DFT results

DFT (r2SCAN) run on hcp Ru asymmetric 86° GB (8 -9 1 5)/(4 -3 -1 -15) with interstitial C, MLIP stability rank 26/84 (rank 1 most stable), solute coverage 0.97 atoms/nm² finished: shortest C-Ru distance = 1.97 Å, Bader charge of the C solute = -0.80 e, Voronoi volume of the C solute = 9.9 Å³